DFT results

amorphous SiO2 with a surface OH density of 4.1 nm⁻², band of the O-H stretch of hydrogen-bonded OH bonded to Si (the 2nd highest in wavenumber of 3 such; one mode per cell) at the reacting site after the step O-H* + SiMe3(NC4H8) → O-SiMe2(NC4H8)* + CH4, in-plane cell area of 1.5 nm² by rev-vdW-DF2 (remark: not checked against measurements; one small patch, and a learned potential made the glass; the product may have lower forms) -> infrared intensity per cell for polarization perpendicular to the surface 1.2 km/mol